Compound & Space group & Method & Closest Al–Al contact distance [Å] & Shortest Y–Al bond length [Å] & Shortest La–Al bond length [Å] \\
\hline
LaYAl₆ & P-6m2 & r²SCAN & 2.71 & 3.15 & 3.17 \\